the gas-phase dissociative ionization e⁻ + Si(NMe2)(OEt) → Si(OEt)⁺ + NMe2 + 2 e⁻ was studied in ωB97M-V//ωB97X-D3(BJ) (remark: not checked against measurements), where its minimum energy thermochemically required for the reaction at 0 K equals 9.91 eV.

gas-phase dissociative attachment (e + Ru(C2H4)(CO)2 → CO + Ru(C2H4)(CO)⁻) was studied in r²SCAN-D4//ωB97X-D3(BJ) (remark: not checked against measurements), where its minimum energy thermochemically required for the reaction at 0 K equals 0.97 eV.

Within ωB97M-V//ωB97X-D3(BJ), the gas-phase ion-pair formation e⁻ + AlF3(SMe2) → AlF3⁻ + Me2S⁺ + e⁻ (remark: not checked against measurements) is found to have a minimum energy thermochemically required for the reaction at 0 K of 9.01 eV.

Within PBE0-D3(BJ)//ωB97X-D3(BJ), the gas-phase dissociative ionization e⁻ + AlMe(NiPr2) → Al(NiPr2)⁺ + CH3 + 2 e⁻ (remark: not checked against measurements) is found to have a minimum energy thermochemically required for the reaction at 0 K of 8.96 eV.

Within ωB97M-V//ωB97X-D3(BJ), the gas-phase ion-pair formation e⁻ + YCl2(OEt) → YCl2⁻ + OEt⁺ (rearranged) + e⁻ (remark: not checked against measurements) is found to have a minimum energy thermochemically required for the reaction at 0 K of 9.73 eV.

Within ωB97M-V//ωB97X-D3(BJ), the gas-phase EI fragmentation FeI2(CO)2 + e⁻ → [FeI2(CO)]⁺ (rearrangement ion) + CO + 2e⁻ (remark: not checked against measurements; a ground state's spin is unsure; spin-contaminated) is found to have a minimum energy thermochemically required for the reaction at 0 K of 9.50 eV.

Within CCSD(T)//ωB97X-D3(BJ), the reaction Sn(NH2)2(g) + e⁻ → Sn(NH2)(g) + NH2⁺(g) + 2e⁻ (remark: not checked against measurements) is found to have a minimum energy thermochemically required for the reaction at 0 K of 14.36 eV.

Within ωB97M-V//ωB97X-D3(BJ), the gas-phase ion-pair formation e⁻ + In(allyl)Me2 → In(allyl)Me⁺ + CH3⁻ + e⁻ (remark: not checked against measurements) is found to have a minimum energy thermochemically required for the reaction at 0 K of 8.53 eV.

the fragmentation of gaseous Co(CO)2(NO)(NH3) into Co(CO)2(NH3) and NO⁻ upon electron capture was studied in B2GP-PLYP-D3(BJ)//ωB97X-D3(BJ) (remark: not checked against measurements; spin-contaminated), where its minimum energy thermochemically required for the reaction at 0 K equals 2.06 eV.

the gas-phase dissociative ionization e⁻ + SeH(NEtMe) → Se(NEtMe)⁺ + H + 2 e⁻ was studied in PBE0-D3(BJ)//ωB97X-D3(BJ) (remark: not checked against measurements), where its minimum energy thermochemically required for the reaction at 0 K equals 10.26 eV.

Within PBE0-D3(BJ)//ωB97X-D3(BJ), the gas-phase dissociative ionization e⁻ + InMe(OH) → In(OH) + CH3⁺ + 2 e⁻ (remark: not checked against measurements) is found to have a minimum energy thermochemically required for the reaction at 0 K of 10.68 eV.

the fragmentation of gaseous ZrF2(OH)2 into ZrF2(OH) and OH⁻ upon electron capture was studied in r²SCAN-D4//ωB97X-D3(BJ) (remark: not checked against measurements), where its minimum energy thermochemically required for the reaction at 0 K equals 3.75 eV.

Within PBE0-D3(BJ)//ωB97X-D3(BJ), the gas-phase dissociative ionization e⁻ + GaMe2(SMe) → GaMe(SMe)⁺ + CH3 + 2 e⁻ (remark: not checked against measurements) is found to have a minimum energy thermochemically required for the reaction at 0 K of 9.47 eV.

the reaction Au(OH)(g) + e⁻ → Au⁺(g) + OH(g) + 2e⁻ was studied in ωB97M-V//ωB97X-D3(BJ) (remark: not checked against measurements), where its minimum energy thermochemically required for the reaction at 0 K equals 11.22 eV.

Within r²SCAN-D4//ωB97X-D3(BJ), the gas-phase dissociative ionization e⁻ + GaCpMe2 → GaMe2⁺ + Cp + 2 e⁻ (remark: not checked against measurements) is found to have a minimum energy thermochemically required for the reaction at 0 K of 8.83 eV.

the gas-phase dissociative electron attachment e⁻ + GeHMe → GeH⁻ + CH3 was studied in ωB97M-V//ωB97X-D3(BJ) (remark: not checked against measurements), where its minimum energy thermochemically required for the reaction at 0 K equals 1.63 eV.

Within ωB97M-V//ωB97X-D3(BJ), the gas-phase dissociative electron attachment e⁻ + NiCp(allyl) → NiCp⁻ + allyl (remark: not checked against measurements; a ground state's spin is unsure) is found to have a minimum energy thermochemically required for the reaction at 0 K of 2.21 eV.

Within ωB97M-V//ωB97X-D3(BJ), the gas-phase ion-pair formation e⁻ + SnH3(OSiMe3) → SnH2(OSiMe3)⁺ (rearranged) + H⁻ + e⁻ (remark: not checked against measurements) is found to have a minimum energy thermochemically required for the reaction at 0 K of 8.75 eV.

Within B2GP-PLYP-D3(BJ)//ωB97X-D3(BJ), the gas-phase dissociative ionization e⁻ + Si2F6 → SiF3SiF2 + F⁺ + 2 e⁻ (parent molecule: hexafluorodisilane) (remark: not checked against measurements) is found to have a minimum energy thermochemically required for the reaction at 0 K of 24.15 eV.

Within B2GP-PLYP-D3(BJ)//ωB97X-D3(BJ), the gas-phase dissociative ionization e⁻ + GeF(dmamp) → GeF + dmamp⁺ (rearranged) + 2 e⁻ (dmamp: 1-dimethylamino-2-methyl-2-propoxo) (remark: not checked against measurements) is found to have a minimum energy thermochemically required for the reaction at 0 K of 9.47 eV.

Within PBE0-D3(BJ)//ωB97X-D3(BJ), the gas-phase ion-pair formation e⁻ + SiMe(vinyl) → Si(vinyl)⁺ + CH3⁻ + e⁻ (remark: not checked against measurements) is found to have a minimum energy thermochemically required for the reaction at 0 K of 9.97 eV.

the gas-phase dissociative ionization e⁻ + HNO3 → NO3 + H⁺ + 2 e⁻ (parent molecule: nitric acid) was studied in ωB97M-V//ωB97X-D3(BJ), where its minimum energy thermochemically required for the reaction at 0 K equals 17.89 eV.

Within r²SCAN-D4//ωB97X-D3(BJ), the gas-phase dissociative electron attachment e⁻ + Cu(acac)(N2) → Cu(acac)⁻ + N2 (acac: acetylacetonato) (remark: not checked against measurements) is found to have a minimum energy thermochemically required for the reaction at 0 K of 0.64 eV.

the gas-phase dissociative ionization e⁻ + P(tBu)Cl2 → P(tBu)Cl⁺ + Cl + 2 e⁻ was studied in ωB97M-V//ωB97X-D3(BJ) (remark: not checked against measurements), where its minimum energy thermochemically required for the reaction at 0 K equals 11.22 eV.

the gas-phase dissociative electron attachment e⁻ + SnOI2 → SnI2 + O⁻ was studied in PBE0-D3(BJ)//ωB97X-D3(BJ) (remark: not checked against measurements), where its minimum energy thermochemically required for the reaction at 0 K equals 1.06 eV.

Within B2GP-PLYP-D3(BJ)//ωB97X-D3(BJ), the gas-phase dissociative electron attachment e⁻ + ZnMe(NiPr2) → ZnMe + NiPr2⁻ (remark: not checked against measurements) is found to have a minimum energy thermochemically required for the reaction at 0 K of 2.41 eV.

Within CCSD(T)//ωB97X-D3(BJ), the gas-phase dissociative electron attachment e⁻ + As(O)H → AsH⁻ + O (remark: not checked against measurements) is found to have a minimum energy thermochemically required for the reaction at 0 K of 3.63 eV.

Within ωB97M-V//ωB97X-D3(BJ), the gas-phase dissociative ionization e⁻ + nPrSH → CH3CH2CH2S + H⁺ + 2 e⁻ (parent molecule: 1-propanethiol) (remark: not checked against measurements) is found to have a minimum energy thermochemically required for the reaction at 0 K of 17.12 eV.

the gas-phase ion-pair formation e⁻ + GeMeI2 → GeI2⁻ + CH3⁺ + e⁻ was studied in PBE0-D3(BJ)//ωB97X-D3(BJ) (remark: not checked against measurements), where its minimum energy thermochemically required for the reaction at 0 K equals 9.56 eV.

loss of a neutral Ni atom on electron ionization of gaseous Ni(NH2) to leave NH2⁺ and 2 free electrons was studied in ωB97M-V//ωB97X-D3(BJ) (remark: not checked against measurements; the double hybrid and the other functionals disagree), where its minimum energy thermochemically required for the reaction at 0 K equals 13.95 eV.

the gas-phase ion-pair formation e⁻ + Al(iPr) → Al⁺ + iPr⁻ + e⁻ was studied in CCSD(T)//ωB97X-D3(BJ) (remark: not checked against measurements), where its minimum energy thermochemically required for the reaction at 0 K equals 8.78 eV.

the dissociative attachment process e + B(SiH3)Cl2 → Cl + B(SiH3)Cl⁻ in the gas phase was studied in r²SCAN-D4//ωB97X-D3(BJ) (remark: not checked against measurements; a ground state's spin is unsure), where its minimum energy thermochemically required for the reaction at 0 K equals 3.89 eV.